Within BLYP, intermetallic Ir<sub>2</sub>Ag<sub>5</sub> (space group C2/m, No. 12) is found to have a density of states within about 0.2 eV of the Fermi level of 0.913 states/eV per atom.

BAl4N2As3 (space group I-4m2) was studied in HSE, where its density of states within about 0.2 eV of the Fermi level equals 0.082 states/eV per atom.

Within r²SCAN, Ba2HFI2 (space group P-4m2) (-0.8% uniaxial strain along [110]) is found to have a lowest optical phonon at the zone centre (negative if imaginary) of 64.12 cm⁻¹, a mean electronic relative permittivity of 3.823 and a long-wavelength refractive index (mean over directions) of 1.955.

Within r2SCAN+rVV10, PdNi<sub>2</sub>InSb (palladium nickel indium antimonide) (space group P3m1, No. 156) is found to have a density of states within about 0.2 eV of the Fermi level of 0.508 states/eV per atom.